Computed values

* monoclinic Ta2O5 (100) on a hexagonal MoN (11-20) substrate: r²SCAN+rVV10 (remark: this method missed its lab check) out-of-plane static dielectric constant of the film material (bulk value) 28.0, bulk-crystal electronic permittivity of the film material in the film's out-of-plane direction 5.12
* Pb_Ge or Pb_Si at the Ge/Si0.25Ge0.75(001) heterointerface, 1.59 x 10^14 cm^-2: HSE06 (remark: the alloy is an ordered stand-in) bulk-to-interface segregation energy ΔE_seg (Si0.25Ge0.75 bulk reference) -0.02 eV, energy change on moving the impurity from bulk germanium to the interface -0.01 eV, partitioning energy (bulk Ge minus bulk Si0.25Ge0.75) -0.01 eV, band offset shift (Ge − Si0.25Ge0.75) 0.00 eV
* VH2 on 3C-SiC (110): r²SCAN specific interface energy γ_i 1.83 J/m2
* cubic RbHgF3 (110) on top of orthorhombic MoO3 (100): r²SCAN+rVV10 with HSE06 band edges hole barrier from the film into the substrate 2.20 eV, electron barrier from the substrate into the film 1.22 eV
* orthorhombic W2C (101) on an orthorhombic TaB (001) substrate: r²SCAN+rVV10 ideal work of separation 5.22 J/m2, minimum atom–atom distance between film and substrate 2.20 Å, CPD 0.59 eV
* Pm-3m LaAlO3(110) on F-43m InP(110): r²SCAN+rVV10 ideal work of separation 0.55 J/m2, minimum atom–atom distance between film and substrate 2.15 Å, interface dipole barrier -0.21 eV
* Zr3Cu4Si2 on GaAs (100): r²SCAN with HSE06 band edges (remark: this method failed its lab check) Φ_Bn 0.54 eV, Φ_Bp 0.68 eV
* Im-3m Li(110) on R-3m B6P(10-11): r²SCAN+rVV10 minimum atom–atom distance between film and substrate 2.06 Å, interface dipole barrier -1.46 eV